| Compound | Case | Method | Remark | Result |
|---|---|---|---|---|
| a Si dangling bond (backed by two Si and one O) near the interface of Al2O3 on Si(001) | 0.6 Å into the Si from interface 1, the upper (001) face of Si against Al2O3, total charge 0, reaction: Si• + HF → Si-F + H | RPBE | one path at one site in one model; a route with other bond changes is lower; the released atom ends up bonded, not free; not checked against measurements | forward barrier height 1.30 eV; reverse reaction barrier 1.47 eV |
| amorphous phase of In-Ga-Zn-O with 3:1:2 cation stoichiometry | In atom (bonded to 6 O; 2.68 Å from the defect) at interstitial H (charge +1; as a hydroxyl; nearest metals Zn at 2.4 Å, In at 2.5 Å, In at 2.7 Å, Ga at 3.0 Å and In at 3.0 Å) | DFT (r2SCAN) | not checked against measurements; a learned potential made the glass; without the cell's charged background, about 0.2 eV higher per unit of positive charge; with the core hole its sign may differ | initial-state In 1s binding energy relative to the average for indium in the defect-free film -0.19 eV; change in the atom's initial-state In 1s binding energy on introducing the defect 0.18 eV |
| aqueous [TaOF2(OH)3]²⁻ ion | S = 0 state in an octahedral environment | ωB97M-V/SMD//B3LYP-D4 with no outer waters | - | minimum tantalum–fluorine Wiberg bond index 0.40; largest Ta–F Wiberg bond order 0.53; Ta–oxo Wiberg bond index 1.56; minimum tantalum–hydroxide Wiberg bond index 0.68; max. WBI(Ta–OH) 0.70 |
| ZrO2 (polar orthorhombic Pca2₁) doped with Gd on 6.25% of the cation sublattice and charge-balanced by vacancies on 1.56% of O sites | (111)-oriented film at 0% epitaxial strain, biaxial, one Zr30Gd2O63 special quasirandom structure, uniform switching in which polar layers become spacers and vice versa | r²SCAN+rVV10 | this method missed its lab check; real films switch at far lower fields | intrinsic coercive field for forward switching, from the steepest slope of the energy path 4.9 MV/cm; homogeneous-switching coercive field from the path's steepest slope, backward 5.1 MV/cm |